We ran r2SCAN ΔSCF on r2SCAN+rVV10 geometries on a surface F atom (bonded to H and Al; donating an H bond to Cl; level with the adsorbate-free surface's top heavy atom) beside reacted HCl (split into Cl (on Al) and H (on F)) on AlN(0001), with three F for every four top Al atoms (coverage 1.00 per nm²) (remark: its lab check passed, but had no case like this; the slab has an unscreened polarization field; the slab's own field lowers the top's lines by roughly 0.55 eV against the substrate's; other products may be lower) and found that its F 1s core-electron binding energy (CEBE) from the adsorbate-free substrate's vacuum level on a scale anchored to one measured line is 693.47 eV. We ran PBEsol ΔSCF on r2SCAN+rVV10 geometries on a surface F atom (bonded to Al; 0.3 Å above the adsorbate-free surface's top heavy atom) beside intact adsorbed EtSH on amorphous Al2O3 surface with F at an areal density of 7.2 atoms/nm² (adsorption density 0.90 nm⁻²) (remark: its lab check passed, but had no case like this; one small patch, and a learned potential made the glass; the surface is metastable, as it has a lower form; a bond of the surface opens) and found that its F 1s core-electron binding energy (CEBE) from the adsorbate-free substrate's vacuum level on a scale anchored to one measured line is 691.28 eV. We ran r2SCAN ΔSCF on r2SCAN+rVV10 geometries on an F atom (bonded to 2 Hf of the surface) of reacted ClF3 (split into ClF2 (on Hf) and F (on Hf)) on OH-terminated m-HfO2(-111) (terminal OH: 2.3 nm⁻², bridging OH: 2.3 nm⁻²) (adsorption density 0.76 nm⁻²) (remark: its lab check passed, but had no case like this; other products may be lower) and found that its F 1s core-electron binding energy (CEBE) from the adsorbate-free substrate's vacuum level on a scale anchored to one measured line is 689.88 eV. We ran r2SCAN ΔSCF on r2SCAN+rVV10 geometries on a surface F atom (bonded to Si, and to Hf of the adsorbate; level with the adsorbate-free surface's top heavy atom; one of 2 alike) beside reacted HfCl4 (split into Cl3FHf (with F from the slab, on F) and Cl (on Si)) on fluorine-passivated Si(100)-2×1 surface with a single F on every dimer atom (adsorption density 0.85 nm⁻²) (remark: its lab check passed, but had no case like this; other products may be lower) and found that its F 1s core-electron binding energy (CEBE) from the adsorbate-free substrate's vacuum level on a scale anchored to one measured line is 692.12 eV. When an F atom (bonded to Ta; one of 4 alike) of intact adsorbed TaF5 on Ru(0001)-p(2×2)-O (θ = 1/4, hcp sites) (adsorption density 0.99 nm⁻²) is calculated with RPBE ΔSCF on r2SCAN+rVV10 geometries (remark: its lab check passed, but had no case like this), the F 1s core-level binding energy relative to EF (calibrated against one experimental peak) is 684.48 eV. When an F atom (bonded to Si of the surface) of reacted ClF3 (split into ClF2HO (with OH from the slab, with no bond to the surface) and F (on Si)) on α-cristobalite SiO2(101) surface with 4.9 single silanol groups per nm² (adsorption density 0.61 nm⁻²) is calculated with r2SCAN ΔSCF on r2SCAN+rVV10 geometries (remark: its lab check passed, but had no case like this; other products may be lower), the F 1s core-electron binding energy (CEBE) from the adsorbate-free substrate's vacuum level on a scale anchored to one measured line is 692.53 eV. We ran PBEsol ΔSCF on r2SCAN+rVV10 geometries on an F atom (bonded to C, and to Mo of the surface; F-C 1.45 Å, F-surface Mo 2.34 Å; one of 2 alike) of intact adsorbed hexafluorobutadiene on clean (110) surface of molybdenum (adsorption density 0.89 nm⁻²) (remark: its lab check passed, but had no case like this; at best metastable, as a reacted form is lower) and found that its F 1s core-level binding energy relative to EF (calibrated against one experimental peak) is 685.88 eV. We ran r2SCAN ΔSCF on r2SCAN+rVV10 geometries on an F atom (bonded to Si, and to Al of the surface) of intact adsorbed SiMe3F on bare, unpassivated (110) NiAl (adsorption density 1.08 nm⁻²) (remark: its lab check passed, but had no case like this; the hole is probably overscreened in this small cell) and found that its F 1s core-level binding energy relative to EF (calibrated against one experimental peak) is 686.94 eV. When an F atom (bonded to C; 2.2 Å above the adsorbate-free surface's top heavy atom; one of 3 alike) of intact adsorbed hexafluoroacetylacetone (enol) on (0001) face of beta-Si3N4 bearing 6.0 NH2 and 6.0 NH species per square nanometre (adsorption density 0.67 nm⁻²) is calculated with PBEsol ΔSCF on r2SCAN+rVV10 geometries (remark: its lab check passed, but had no case like this; at best metastable, as a reacted form is lower), the F 1s core-electron binding energy (CEBE) from the adsorbate-free substrate's vacuum level on a scale anchored to one measured line is 691.22 eV.